When sodium niobate (NaNbO3) [P4mm] (strained +1.8% in shear between [001] and [110]) is calculated with DFT (LDA), the total energy per atom referenced to zero strain is 0.465 meV/atom and the shear stress is 0.806 GPa.

We ran MACE-MPA-0 (machine-learned potential) on Al3GaIn6P10 [Pm] (-1.5% (100) biaxial strain) and found that its total energy per atom referenced to zero strain is 5.198 meV/atom and its mean in-plane normal stress in the tension-positive convention is -2.319 GPa.

We ran DFT (r2SCAN) on Al4In2P5Sb [P3m1] (+1% (10-10) biaxial strain) and found that its total energy per atom referenced to zero strain is 2.184 meV/atom and its mean in-plane normal stress in the tension-positive convention is 1.484 GPa.

We ran PET-OMAD-S (machine-learned potential) on C3Ti2Zr [Immm] (strained +2.4% in shear between [100] and [001]) and found that its total energy per atom referenced to zero strain is 3.751 meV/atom and its shear stress is 4.617 GPa.

We ran DFT (r2SCAN) on Cu4GaY5 [P4/mmm] (under uniaxial strain of -1.2% in the [001] direction) (remark: doubtful) and found that its total energy per atom referenced to zero strain is 0.979 meV/atom.

When AgSe2O5 [C2/c] (-1.5% biaxial strain in the (001) plane) is calculated with optPBE-vdW, the total energy per atom referenced to zero strain is 1.392 meV/atom and the mean in-plane normal stress in the tension-positive convention is -0.752 GPa.

We ran DFT (r2SCAN) on K2O4PTl [Imm2] (-0.75% (001) biaxial strain) and found that its total energy per atom referenced to zero strain is 0.731 meV/atom and its mean in-plane normal stress in the tension-positive convention is -0.633 GPa.

When Ca2PdAu3In2 [P3m1] (-1% biaxial strain in the (0001) plane) is calculated with MACE-MPA-0 (machine-learned potential), the total energy per atom referenced to zero strain is 1.740 meV/atom and the mean in-plane normal stress in the tension-positive convention is -1.251 GPa.

When B3CNi8 [P422] (+2.4% biaxial strain in (110), no Poisson relaxation) is calculated with SevenNet-l3i5 (machine-learned potential), the total energy per atom referenced to zero strain is 15.62 meV/atom and the mean in-plane normal stress in the tension-positive convention is 11.08 GPa.

We ran MACE-MPA-0 (machine-learned potential) on Pd4RhZn5 [P4/mmm] (under uniaxial strain of +3% in the [001] direction) and found that its total energy per atom referenced to zero strain is 0.961 meV/atom and its stress along the uniaxial loading direction (positive for tension) is 0.619 GPa.

We ran EAM (force field) on Ag4Al3 [I4mm] (+2.4% biaxial strain in (001), no Poisson relaxation) and found that its total energy per atom referenced to zero strain is 11.01 meV/atom and its mean in-plane normal stress in the tension-positive convention is 3.985 GPa.

When CuPt7 [Fm-3m] (+3% (001) biaxial strain) is calculated with MEAM (force field), the total energy per atom referenced to zero strain is 15.85 meV/atom and the mean in-plane normal stress in the tension-positive convention is 5.316 GPa.

When In3Rh4Sc [R-3m] (strained +2.25% in shear between [1-100] and [0001]) is calculated with DFT (PBEsol), the total energy per atom referenced to zero strain is 1.532 meV/atom and the shear stress is 1.290 GPa.

We ran DFT (r2SCAN) on Mg2Cd3S3Se2 [Imm2] (+1% uniaxial strain along [001]) and found that its total energy per atom referenced to zero strain is 0.180 meV/atom and its stress along the uniaxial loading direction (positive for tension) is 0.257 GPa.

When AlO3Ti [Pnma] (under uniaxial strain of +1.5% in the [010] direction) is calculated with SevenNet-0 (machine-learned potential), the total energy per atom referenced to zero strain is 0.854 meV/atom and the stress along the uniaxial loading direction (positive for tension) is 1.951 GPa.

When PbCl2-type cadmium fluoride (+2% (010) biaxial strain) is calculated with DFT (r2SCAN), the total energy per atom referenced to zero strain is 4.108 meV/atom and the mean in-plane normal stress in the tension-positive convention is 3.023 GPa.